Calculated properties

Crystal & Symmetry & Theory & Excess enthalpy over a mechanical mixture of Cmcm YSi and Cmcm SrSi [meV/atom] \\
\hline
SrYSi$_{2}$ & Amm2 & PET-OMAD-S (machine-learned potential) & 91.95 \\